Calculated properties

| Formula | System | Theory | Remark | log10 of the surface reaction rate constant relative to the adsorbed state, k in s⁻¹, T = 250 °C |
|---|---|---|---|---|
| amorphous SiO2 with 4.1 OH per nm² | reaction O-[C4H12NSi]* + HfI4 → O-HfI3* + [C4H12NSi]I at a full inhibitor layer of bis(dimethylamino)dimethylsilane (bound by SiMe2(NMe2)2 + H* → SiC4H12N* + C2H7N; 2.1 per nm²), 1.45 nm² cell, gas at 10 Pa | transition-state theory on optB88-vdW//r2SCAN+rVV10 | not checked against measurements; one patch of a glass that a learned potential made; the slab has a lower form; with estimated vibrations | -2.6 |